Simulation summary

Calculations on the (110) surface of BC2N (space group P2221) (7.7 Å film) with DFT (PBEsol) yield an electron affinity χ of 4.69 eV.